Simulation summary

RPBE on rescaled r2SCAN geometries gives an excess boron atom in a-W$_2$N (in one cell, at the most stable site, with nearby atoms W 2.14, W 2.21, W 2.32, W 2.34, W 2.37, W 2.59, W 2.60 Å away, without zero-point energy) (remark: not checked against measurements; a cell of the glass isn't fully settled; a learned potential made the glass) a minimum solution energy over sites, per atom, relative to α-rhombohedral B of -1.01 eV.